Simulation summary

Crystal	Case	Functional	Remark	O 1s XPS binding energy shift (initial-state approximation) referenced to the mean of all O sites in the defect-free film [eV]	O 1s BE shift (initial state only, same atom, defective minus pristine) [eV]
a-InGaZnO4 at a low density of 4.75 g/cm³	O atom (bonded to 2 Ga and 1 Zn; 3.01 Å from the defect) at an O vacancy holding one H (charge +1; as H on metal; the missing O was bonded to 2 Ga and 1 Zn; nearest metals Ga at 1.7 Å, Ga at 1.9 Å, Zn at 2.3 Å, Ga at 3.6 Å and In at 3.8 Å)	DFT-r2SCAN	not checked against measurements; a learned potential made the glass; without the cell's charged background, about 0.2 eV higher per unit of positive charge; with the core hole its sign may differ	-0.02	-0.15